Calculated properties

| crystal | space group | system | method | remark | substitution energy [eV] |
|---|---|---|---|---|---|
| hexagonal Ni₃InBi | P6̄m2, No. 187 | Cd(In), 1 in 6 | PET-OMat-S (machine-learned potential) | - | 0.6 |
| orthorhombic MgZnSn₄O₁₀ | Amm2, No. 38 | In(Sn) (site 1 of 2), 1 in 12 | DFT-r2SCAN | doubtful: it includes the strain energy of another functional's geometry | 2.0 |
| rhombohedral Ga₂AsBi | R3m, No. 160 | Sb(As), 1 in 13 | DFT (LDA) | - | 0.2 |
| Cd3S2Se | Cm | As substituting for Se (site 1 of 2), 1 in 6 | PET-MAD-S 1.6 (machine-learned potential) | - | 2.0 |
| monoclinic hafnia | - | Bi(Hf), 1 in 8 | DFT-r2SCAN | doubtful: it includes the strain energy of another functional's geometry | 9.3 |
| InGaAl4N6 | Cm | C substituting for N (site 1 of 6), 1 in 24 | MACE-MPA-0 (machine-learned potential) | - | 3.4 |
| CoNiSi4 | Pmmn | Ga substituting for Si (10-fold site), 1 in 16 | DFT-PBE | doubtful: it includes the strain energy of another functional's geometry | 0.3 |
| hexagonal WVSe₂Te₂ | P6̄m2, No. 187 | S(Se), 1 in 8 | SevenNet-0 (machine-learned potential) | doubtful: it includes the strain energy of another functional's geometry | -0.3 |
| trigonal In₅AlAs₆ | P3m1, No. 156 | Pb(In) (site 1 of 5), 1 in 15 | DFT-r2SCAN | doubtful: it includes the strain energy of another functional's geometry | 1.5 |
| MgZn2O3 | R3 | In substituting for Zn (site 2 of 2), 1 in 8 | DFT-PBEsol | - | 1.0 |
| rhombohedral PtBiSb | R3, No. 146 | In(Sb) (site 2 of 2), 1 in 8 | PET-OMAD-S (machine-learned potential) | - | 0.5 |
| monoclinic GeSiN₂O | Cc, No. 9 | Br(O), 1 in 6 | SevenNet-l3i5 (machine-learned potential) | - | 3.9 |
| rhombohedral Ba₂MgB₆O₁₂ | R3̄, No. 148 | Na(Ba), 1 in 4 | DFT-PBE | - | 5.2 |
| Cd4S3Se | Pmm2 | Al substituting for Cd (next to 4 S), 1 in 16 | r²SCAN+rVV10 | doubtful: it includes the strain energy of another functional's geometry | -0.1 |
| A15 trichromium silicide | - | Ga(Si), 1 in 8 | DFT-PBE | - | 1.2 |
| cubic Ge₇C | P4̄3m, No. 215 | As(C), 1 in 4 | DFT-r2SCAN | doubtful: it includes the strain energy of another functional's geometry | -2.4 |
| WSSe | P3m1 | Bi substituting for Se (site 1 of 4), 1 in 12 | PBE+D3(BJ) | - | 2.4 |
| GeSSe | - | As(Se) in a sheet, 1 in 12 | DFT-PBE | doubtful | 1.2 |
| monoclinic Sc₂InGaO₆ | Cm, No. 8 | F(O) (next to 1 Ga), 1 in 18 | DFT-PBEsol | doubtful: it includes the strain energy of another functional's geometry | 0.7 |
| trigonal Ga₃NPAs | P3m1, No. 156 | Ge(P), 1 in 4 | DFT (LDA) | - | 1.5 |
| rhombohedral ordered HgSe₀.₅Te₀.₅ | R3m, No. 160 | Cu(Hg) (next to 3 Se and 1 Te), 1 in 14 | MACE-MPA-0+D3(BJ) (machine-learned potential) | - | 0.2 |
| BaPbTi2O6 | I4mm | N substituting for O (next to 2 Ti), 1 in 24 | DFT-r2SCAN | doubtful: it includes the strain energy of another functional's geometry | 5.1 |
| Mg3SSeTe | P3m1 | Al substituting for Mg (next to 1 S and 3 Se), 1 in 12 | DFT-PBEsol | - | 2.1 |
| Be2Cu | Fd-3m | Zn substituting for Cu, 1 in 8 | DFT-PBE | - | 0.3 |
| hexagonal NbWS₄ | P6̄m2, No. 187 | Br(S) (next to 3 W), 1 in 16 | PBE+D3(BJ) | - | 1.0 |
| hexagonal WCr₂P₃ | P6̄m2, No. 187 | Nb(Cr), 1 in 8 | r²SCAN+rVV10 | - | -0.8 |
| orthorhombic ordered Cd₀.₂₅Zn₀.₇₅Se | Pmm2, No. 25 | I(Se) (next to 4 Zn), under +1.2% of biaxial strain in the (100) plane ({110} on the underlying cubic axes), 1 in 16 | DFT-PBEsol | doubtful: it includes the strain energy of another functional's geometry | 1.0 |
| trigonal MgCdSSe | P3m1, No. 156 | Al(Mg), 1 in 9 | DFT-r2SCAN | doubtful: it includes the strain energy of another functional's geometry | 2.2 |
| trigonal selenium (Se) | P3₁21, No. 152 | Bi(Se), 1 in 27 | r²SCAN+D3(BJ) | doubtful: it includes the strain energy of another functional's geometry | 0.1 |
| trigonal SnGe₂SeTe₂ | P3m1, No. 156 | S(Se), 1 in 4 | DFT (LDA) | doubtful: it includes the strain energy of another functional's geometry | -0.1 |
| RuB2 | Pmmn | Au substituting for Ru, 1 in 8 | DFT-PBEsol | - | 4.3 |
| trigonal ScGe₂SbTe₅ | P3m1, No. 156 | B(Ge) (site 2 of 2), 1 in 8 | rev-vdW-DF2 | - | 2.7 |